{"compound": "monoclinic RbTaCl6", "space_group": "C2/m, #12", "method": "PBEsol", "remark": "doubtful: it relaxed to a cell whose proportions differ from the given one's by over 8%", "hole mass (harmonic mean over directions) [m_e]": 1.692, "shear modulus (Hill average) [GPa]": 4.52, "Young's modulus (Hill average) [GPa]": 11.92, "Poisson's ratio (Hill average)": 0.319, "longitudinal speed of sound in a polycrystal [km/s]": 2.200}
{"compound": "rhombohedral MoB3", "space_group": "R-3m, #166", "method": "r2SCAN", "density of states within about 0.2 eV of the Fermi level [states/eV per atom]": 0.251}
{"compound": "tetragonal MnAg3Zn4", "space_group": "P4/mmm, #123", "method": "MACE-MPA-0 (machine-learned potential)", "elastic constant C44 [GPa]": 47.88, "Poisson's ratio (Hill average)": 0.344, "longitudinal speed of sound in a polycrystal [km/s]": 3.749, "transverse speed of sound in a polycrystal [km/s]": 1.829, "elastic Debye temperature [K]": 245.4}
{"compound": "tetragonal Fe7Sn", "space_group": "I4/mmm, #139", "method": "MS0", "remark": "doubtful: it includes the strain energy of another functional's geometry", "formation energy [eV/atom]": -0.01}
{"compound": "TiMo3W2PtIr", "space_group": "Pm", "method": "PBEsol", "density of states within about 0.2 eV of the Fermi level [states/eV per atom]": 0.965}
{"compound": "hexagonal ZnAt2", "space_group": "P6_3mc, #186", "method": "RS-DDH", "computed smallest direct gap [eV]": 2.210}
{"compound": "tetragonal LiMnBi", "space_group": "P4/nmm, #129", "system": "on the lattice of LiMnSb", "method": "HSE06", "density of states within about 0.2 eV of the Fermi level [states/eV per atom]": 0.133, "spin polarisation near the Fermi level [%]": -24.84, "largest spin moment on one atom [μB]": 4.540}
{"compound": "In5Ga2As2Sb5", "space_group": "R3m", "system": "at 3 GPa", "method": "optB88-vdW", "density of states within about 0.4 eV of the Fermi level [states/eV per atom]": 0.056}